DFT results

heavily doped SiGe (F-43m) with 1.56% substitution of Ge by Ga ([Ga] = 3.7×10²⁰ cm⁻³) (ordered alloy, periodic array of neutral dopants, at the undoped r2SCAN lattice, no spin-orbit coupling) was studied in DFT (r2SCAN) (remark: the same calculation in HSE06 missed its lab check), where its computed E$_{g}$(charged) − E$_{g}$(neutral) for the undoped host with as many holes in jellium equals 0.008 eV, its optical effective mass for the same hole doping modelled by a uniform neutralising background instead of dopants equals 0.299 m0 and its unscreened plasma energy of the undoped host at the same hole concentration with a jellium background equals 1.30 eV.

the gas-phase reaction SnCl3(OtBu) → SnCl3(OH) + Me2C=CH2 was studied in transition-state theory on ωB97M(2)//PBE0-D3(BJ) (remark: not checked against measurements), where its log10 of the high-pressure-limit rate constant in s⁻¹ at 200 °C equals -9.4, its log10 of the high-pressure-limit rate constant in s⁻¹ at 300 °C equals -5.2 and its log10 of the high-pressure-limit rate constant in s⁻¹ at 400 °C equals -2.3.

Within DFT (r2SCAN), F on As's site in zinc-blende GaAs (F-43m) (charge 0, atom: Ga with 4 As at 2.43 to 2.47 Å, 4.8 Å from the defect) is found to have a Ga Bader charge q (ground state) of 0.66 e and a Δq$_{Bader}$(Ga) relative to the pristine bulk of -0.01 e.

A surface N atom (bonded to 3 Si; level with the surface's top heavy atom; one of 3 alike) of bare β-Si$_{3}$N$_{4}$ (0001) surface was studied in PBEsol ΔSCF on r2SCAN+rVV10 geometries (remark: its lab check passed, but had no case like this; the surface is metastable, as it has a lower form), where its N 1s CEBE (vs. vacuum, calibrated to one measured line) equals 404.23 eV and its N 1s BE shift from the substrate signal equals 1.42 eV.

The reaction HfCp2Cl2 → C10H9Cl2Hf* + H* (by C-H scission; HfCp2Cl2 = dichlorobis(cyclopentadienyl)hafnium) at a full inhibitor layer of acetic acid (bound by AcOH → C2H3O2* + ½ H2; 7.4 per nm²), less one molecule per cell, on clean (110) surface of tungsten (1.48 nm² cell) was studied in rev-vdW-DF2//r2SCAN+rVV10 (remark: not checked against measurements; from a constrained structure, not a true saddle), where its ΔE$_{TS}$ (vs. separated reactants) equals 4.17 eV and its shift of the transition-state energy by the inhibitor, inhibited less uninhibited surface, each at its best site equals 6.05 eV.

CH$_{4}$* on Si-terminated t-WSi$_{2}$(112) was studied in rev-vdW-DF2 (remark: this method missed its lab check on binding energies), where its Gibbs adsorption energy within the harmonic approximation at 200 °C and 10 Pa equals 0.65 eV, its Gibbs adsorption energy within the harmonic approximation at 300 °C and 10 Pa equals 0.80 eV and its Gibbs adsorption energy within the harmonic approximation at 400 °C and 10 Pa equals 0.94 eV.

Within rev-vdW-DF2, the elementary step Al(CH$_{3}$CH(CH$_{2}$)CH$_{3}$)3Br* → Al(CH$_{3}$CH(CH$_{2}$)CH$_{3}$)2Br* + CH$_{3}$CH(CH$_{2}$)CH$_{3}$* over the Al-terminated (110) surface of Al$_{3}$Ta (remark: this method puts whole depositions too far uphill) is found to have a ΔE$_{r}$ (each adsorbed species calculated separately) of -0.54 eV.

Within B2GP-PLYP-D3(BJ)//ωB97X-D3(BJ), the gas-phase dissociation FeF2(CO) → FeF(CO) + F (remark: not checked against measurements; spin-contaminated) is found to have a bond dissociation energy D_0 of 4.64 eV.

Within scalar-relativistic Hartree-Fock, the isolated neutral Mo–Xe diatomic system (lowest electronic state found, classical scattering by the repulsive part of the potential, by centre-of-mass energy) (remark: not checked against measurements) is found to have an elastic momentum-transfer cross section Q$_{m}$ at 100 eV of 5.96 Å², an elastic momentum-transfer cross section Q$_{m}$ at 300 eV of 3.68 Å², an elastic momentum-transfer cross section Q$_{m}$ at 1000 eV of 1.97 Å² and an elastic momentum-transfer cross section Q$_{m}$ at 3000 eV of 1.06 Å².

oxygen vacancy (V_O) close to the interface between amorphous HfO$_{2}$ and amorphous InGaZnO$_{4}$ (5.1 Å into the amorphous InGaZnO4 from interface 1, at a site bonded to 2 Ga + 1 In + 1 Zn) was studied in hybrid DFT (HSE06) (remark: one site in one model; a metastable level; the glass itself may hold the carrier; this method missed its lab check), where its (+1/0) charge transition level above the VBM of amorphous InGaZnO$_{4}$ equals 2.22 eV, its energy from the +1/0 transition level up to the amorphous InGaZnO$_{4}$ CBM equals 0.40 eV, its (+1/0) charge transition level above the VBM of amorphous HfO$_{2}$ equals 1.98 eV and its energy from the +1/0 transition level up to the amorphous HfO$_{2}$ CBM equals 3.57 eV.

an N vacancy in a stack of orthorhombic Hf0.5Zr0.5O2 between TiN(111) electrodes (1.2 Å inside the electrode from interface 1, at a site bonded to 6 Ti, 6.3×10¹³ per cm²) was studied in DFT (PBEsol) (remark: one site in one model; not checked against measurements), where its E$_{f}$(E$_{F}$,electrode) relative to molecular N$_{2}$ equals 3.31 eV.

F⁻-induced Si–Si bond scission in the silicon model cluster SiH$_{2}$(OH)–SiH(SiH$_{3}$)$_{2}$ in water (3 further explicit waters, etchant at 1 mol/L, associative path) was studied in DLPNO-CCSD(T)/CBS//B3LYP-D4 plus ωB97M-V/SMD solvation (remark: this method missed its lab check), where its Gibbs free energy of the reactant complex relative to the separated reactants at 25 °C equals 23.5 kJ mol⁻¹, its first transition-state free energy referenced to the reactants at infinite separation (silicon–fluorine bond formation, 25 °C) equals 43.8 kJ mol⁻¹, its ΔG(INT1, adduct) at 25 °C relative to separated reactants equals 35.7 kJ mol⁻¹, its G$_{rel}$ of intermediate 2 after bond scission and attachment of a new group to the center (25 °C, reference: separated reactants) equals 25.4 kJ mol⁻¹, its relative Gibbs energy of the third transition state (hydrogen transfer, 25 °C, separated reactants = 0) equals 35.0 kJ mol⁻¹ and its Gibbs free energy of the product complex relative to the separated reactants at 25 °C equals -54.3 kJ mol⁻¹.

Within r2SCAN-D4/SMD//B3LYP-D4, the aqueous cleavage of the Si-O bond of SiF2-O in the ring SiF2O(SiH2O)4 (a cluster model of SiO2) by H3PO4 (3 further explicit waters, etchant at 1 mol/L, associative path) (remark: this method missed its lab check) is found to have a Gibbs free energy of the reactant complex relative to the separated reactants at 25 °C of 19.4 kJ mol⁻¹, a first transition-state free energy referenced to the reactants at infinite separation (silicon–oxygen bond formation, 25 °C) of 26.3 kJ mol⁻¹, a ΔG(INT1, adduct) at 25 °C relative to separated reactants of 16.9 kJ mol⁻¹, a Gibbs free energy change from the separated reactants to the second intermediate, an adduct, at 25 °C of 39.6 kJ mol⁻¹, a ΔG(TS3, Si–O cleavage) vs. separated reactants at 25 °C of 46.4 kJ mol⁻¹ and a Gibbs free energy of the product complex relative to the separated reactants at 25 °C of 34.7 kJ mol⁻¹.

A Zn atom (neighbours O at 1.97, 2.02, 2.07 and 2.08 Å; H at 1.70 Å; nearest metal Zn at 2.76 Å; 1.7 Å from the defect) at an O vacancy holding two H (charge +1; as two H on metals; the missing O was bonded to 3 In; nearest metals In at 2.1 Å, In at 2.1 Å, In at 2.2 Å, Zn at 3.3 Å and Zn at 3.4 Å) in amorphous oxide of In and Zn in the atomic ratio 5:1 was studied in HSE06 on r2SCAN geometries (remark: a learned potential made the glass; the structure isn't a minimum in HSE06; the isotropic part lacks core polarization; this form is never the stable one in HSE06), where its zinc-67 isotropic hyperfine constant equals -60.3 MHz, its ⁶⁷Zn HFC tensor principal value of least magnitude equals -46.8 MHz, its principal ⁶⁷Zn hyperfine coupling constant of intermediate magnitude equals -56.4 MHz and its principal ⁶⁷Zn hyperfine coupling constant of largest magnitude equals -77.6 MHz.

the gas-phase dissociative electron attachment e⁻ + LaCl3(SMe2) → LaCl2(SMe2)⁻ + Cl was studied in ωB97M-V//ωB97X-D3(BJ) (remark: not checked against measurements; a ground state's spin is unsure), where its thermodynamic energy threshold E$_{thr}$ at 0 K equals 4.91 eV.

the gas-phase reaction Zr(OtBu)4 + H2O → Zr(OH)(OtBu)3 + tBuOH was studied in transition-state theory on ωB97M(2)//PBE0-D3(BJ) (remark: not checked against measurements; the saddle lies below the separated products; the reactants first form a complex; the barrier from the reactants' complex may be much higher), where its common logarithm of the pseudo-unimolecular rate constant in s⁻¹ at 200 °C with the co-reactant at 100 Pa equals 0.3, its common logarithm of the pseudo-unimolecular rate constant in s⁻¹ at 300 °C with the co-reactant at 100 Pa equals 0.3 and its common logarithm of the pseudo-unimolecular rate constant in s⁻¹ at 400 °C with the co-reactant at 100 Pa equals 0.2.

Within RPBE ΔSCF on r2SCAN+rVV10 geometries, a C atom (bonded to 3 H and S) of intact adsorbed MeSO3H on (110) surface of molybdenum with a 2×1 superstructure of oxygen in threefold hollows at half-monolayer coverage (coverage 0.89 per nm²) (remark: not checked against measurements; at best metastable, as a reacted form is lower) is found to have a core-level C 1s binding-energy shift (relative to C bonded to 3 H and S in gaseous MeSO3H, after adding the adsorbate-free surface's work function) of -1.30 eV.

the reaction Al(CH3CH(CH2)CH3)2Cl* → Al(CH3CH(CH2)CH3)Cl* + CH3CH(CH2)CH3* on Al-terminated θ-CuAl2(001) was studied in RPBE//rev-vdW-DF2, where its intrinsic activation energy of the surface step, from the adsorbed reactant equals 0.62 eV and its transition-state energy referenced to the vapor-phase reactant equals 0.33 eV.

Pca2₁ HfO$_{2}$ with 3.12% Ce on the cation sites (stress-free, one quasi-random Hf31CeO64 cell) was studied in r2SCAN+rVV10, where its crystal volume per cation-sublattice site equals 33.35 Å³ and its mean polar displacement of the anions from their fluorite sites equals 0.284 Å.

Within r2SCAN (VASP), V_P at the (110) APB in gallium monophosphide (F$\bar{4}$3m) (after sliding sideways from the ideal structure, charge +1) (remark: not checked against measurements; the reference site may not be converged) is found to have a segregation energy at the site closest to the fault plane (negative = bound) of -0.830 eV.

Within r2SCAN + T-matrix and Boltzmann transport, the point defect Si$_\text{Al}$ in aluminium antimonide (F$\bar{4}$3m) (charge +1, no free-carrier scattering, 1e20 defects/cm³) (remark: this method missed its lab check on dopants that give free carriers; the defect's scattering is probably a little low) is found to have a lattice thermal conductivity reduction at room temperature of 23 % and a defect contribution to the thermal resistivity at room temperature of 4.9 m K/kW.

anatase TiO$_{2}$:Hf (1 Hf_Ti per 8 f.u.) ((001) film at +2% biaxial strain, space group P2) was studied in r2SCAN+rVV10 (remark: not checked against measurements), where its computed electronic band gap equals 2.48 eV.

H2 adsorbed on amorphous Ta2O5 with 4.7 OH per nm², carrying the product of O-H* + Ru(EtCp)2 → O-Ru(EtCp)* + EtCpH (1.27 nm² cell) was studied in ωB97M-V//r2SCAN+rVV10 (remark: not checked against measurements; one patch of a glass that a learned potential made; the adsorbed molecule has a nearly broken bond; the slab has a lower form), where its adsorption energy for molecular (undissociated) adsorption, negative if favourable equals -0.55 eV.

Within transition-state theory on r2SCAN-D4//PBE0-D3(BJ), the gas-phase reaction AsMe3 + H2O → AsMe2(OH) + CH4 (remark: not checked against measurements; the barrier from the reactants' complex may be much higher) is found to have a common logarithm of the pseudo-unimolecular rate constant in s⁻¹ at 200 °C with the co-reactant at 100 Pa of -22.5, a common logarithm of the pseudo-unimolecular rate constant in s⁻¹ at 300 °C with the co-reactant at 100 Pa of -18.0 and a common logarithm of the pseudo-unimolecular rate constant in s⁻¹ at 400 °C with the co-reactant at 100 Pa of -14.8.

Within PBEsol + SOC + Landauer transport, the asymmetric 52.2° grain boundary (3 -4 0)/(2 -11 10) (Σ75) in CsCl-type OsAl (remark: the same calculation in r2SCAN missed its lab check on pure metals' clean boundaries; may not be converged) is found to have a specific resistance of 1.33 fΩ m², an electron reflection coefficient R (mean) of 62.5 % and an areal Landauer conductance of 0.4678 ×10¹⁵ S/m².

Within optB88-vdW//rev-vdW-DF2, C2H5 adsorbed on Co/Si-terminated CoSi2(110) (remark: the same calculation in rev-vdW-DF2 missed its lab check) is found to have a formation energy referenced to gas-phase CH$_{4}$ and H$_{2}$ of 0.70 eV.

Within DFT (PBEsol), Ga,Ta-codoped polar orthorhombic Hf$_{0.5}$Zr$_{0.5}$O$_{2}$ (Pca2₁) with 12.5% Ga and 12.5% Ta on the cation sites (stress-free, one quasi-random Hf12Zr12Ga4Ta4O64 cell) (remark: not checked against measurements) is found to have a cell length a of 5.259 Å, a b-axis lattice parameter of 4.978 Å and a lattice parameter c of 5.021 Å.

the gas-phase dissociative electron attachment e⁻ + YCl2(OiPr) → YCl(OiPr) + Cl⁻ was studied in B2GP-PLYP-D3(BJ)//ωB97X-D3(BJ) (remark: not checked against measurements), where its thermodynamic energy threshold E$_{thr}$ at 0 K equals 1.73 eV.

Within rev-vdW-DF2, the reaction CCHCH2CC* + O* → CCHCHCC* + OH* on Ru(0001) (remark: not checked against measurements) is found to have a ΔE$_{r}$ (each adsorbed species calculated separately) of 0.54 eV.

the gas-phase reaction GaCl2(NCO) → GaCl2 + NCO was studied in a collision-limit estimate on CCSD(T)//PBE0-D3(BJ) (remark: not checked against measurements), where its maximum possible log10 k∞ at 200 °C, k∞ in s⁻¹ equals -26.6, its maximum possible log10 k∞ at 300 °C, k∞ in s⁻¹ equals -18.7 and its maximum possible log10 k∞ at 400 °C, k∞ in s⁻¹ equals -13.2.

gaseous RhF2⁺ (triplet, cation of: rhodium difluoride) was studied in B2GP-PLYP-D3(BJ)//ωB97X-D3(BJ) (remark: the singlet is spin-contaminated, so the true gap is probably about twice this), where its ΔE(triplet → singlet) excluding zero-point energy equals 0.42 eV.

An O atom (bonded to 2 Ga and 1 Zn at 1.83 to 1.96 Å) in amorphous In-Ga-Zn-O (In:Ga:Zn = 1:3:6) (defect-free, quenched sample 1) was studied in r2SCAN with semicore states (remark: such values missed their lab check; a learned potential made the glass), where its ¹⁷O quadrupolar coupling constant C_Q equals 6.15 MHz.